a tunnelling model on HSE06 with spin–orbit coupling run on Sn_Si at the a-Co0.50Si0.50/Si contact (plane 3, site 3, 4 Si neighbours, sample 2) finished: log base 10 of the area-specific contact resistance in Ω cm² = -8.51
PET-MAD (a learned potential, grain ang: 16, relaxed ang: 12) run on vacancy-containing Mo Σ9(221) GB (host atom missing from the site with large free volume) finished: segregation energy per defect = -0.0946 eV, grain boundary energy = 3.37 J/m^2, excess volume = 0.742 Å
r2SCAN (our DFT code, on a learned potential's structure, grain ang: 14, mesh ang: 32, relaxed ang: 10) run on a Σ3(112) grain boundary in Mo with C in hole 2 and its tight atom taken out, in a 2-fold cell finished: segregation energy per defect = -1.21 eV
PET-MAD (a learned potential) run on Cu Σ27(115) GB with S segregated to the small-volume substitutional site finished: segregation energy per defect = -0.0883 eV, grain boundary energy = 0.692 J/m^2, excess volume = 1.32 Å
PET-MAD (a learned potential) run on a Σ5(210) grain boundary in Cu with O in hole 1 and S for its tight atom finished: segregation energy per defect = -0.578 eV, grain boundary energy = -0.325 J/m^2, excess volume = 1.74 Å
PET-MAD (a learned potential) run on As hopping along O-Si⁴⁺-O at a Si(111)/SiO2 interface, model D (around 3: Si-O-Si 127° and 134°) finished: energy of formation relative to the atom in the silicon crystal = 2.99 eV, energy difference for the hop (final minus initial) = 2.15 eV
LDA (CP2K, unrelaxed, basis: double-ζ polarised, grid ry: 600, mesh ang: 28, reach ang: 12, transmission mesh ang: 130) run on Σ13(510) grain boundary in molybdenum with oxygen segregated to interstitial site 1 finished: specific GB resistivity γ = 0.7825 fΩ m²
the mean of r2SCAN and BEEF-vdW run on oxygen adsorbed on Rh(111) after dosing 6 L O2 at 450 K finished: E_ads of the last O atoms = -1.83 eV, average O adsorption energy = -1.85 eV